Computed values

1. CuMn4GaSe8 (space group F-43m): r2SCAN meta-GGA mean Bader basin volume V_Bader of Cu 15.2 Å³, mean Bader basin volume V_Bader of Mn 11.2 Å³, mean Bader basin volume V_Bader of Ga 15.3 Å³, mean Bader basin volume V_Bader of Se 27.9 Å³
2. orthorhombic strontium monoaluminate (SrAl₂O₄) (space group Pnma): r2SCAN meta-GGA mean Bader basin volume V_Bader of Sr 13.5 Å³, mean Bader basin volume V_Bader of Al 3.4 Å³, mean Bader basin volume V_Bader of O 12.7 Å³
3. triclinic Zr₄O₅N₂ (space group P1): r2SCAN meta-GGA mean Bader basin volume V_Bader of Zr 10.3 Å³, mean Bader basin volume V_Bader of O 12.1 Å³, mean Bader basin volume V_Bader of N 15.0 Å³
4. BaAgIn (space group Pnma): r2SCAN meta-GGA mean Bader basin volume V_Bader of Ba 29.1 Å³, mean Bader basin volume V_Bader of Ag 29.2 Å³, mean Bader basin volume V_Bader of In 30.9 Å³
5. orthorhombic Yb₂FeC₄ (space group Ibam): r2SCAN meta-GGA mean Bader basin volume V_Bader of Yb 14.0 Å³, mean Bader basin volume V_Bader of Fe 11.8 Å³, mean Bader basin volume V_Bader of C 12.6 Å³
6. monoclinic C₁₇H₁₇BrO₅ (space group P2₁): r2SCAN+rVV10 mean Bader basin volume V_Bader of C 8.7 Å³, mean Bader basin volume V_Bader of H 6.3 Å³, mean Bader basin volume V_Bader of O 16.0 Å³, mean Bader basin volume V_Bader of Br 35.9 Å³
7. La3Ni2Si2 (space group Immm): r2SCAN meta-GGA mean Bader basin volume V_Bader of La 24.1 Å³, mean Bader basin volume V_Bader of Ni 18.4 Å³, mean Bader basin volume V_Bader of Si 26.3 Å³
8. orthorhombic Sr₅Ca₂Sn₃N₂ (space group Cmmm): r2SCAN meta-GGA mean Bader basin volume V_Bader of Sr 20.5 Å³, mean Bader basin volume V_Bader of Ca 16.3 Å³, mean Bader basin volume V_Bader of Sn 51.7 Å³, mean Bader basin volume V_Bader of N 21.7 Å³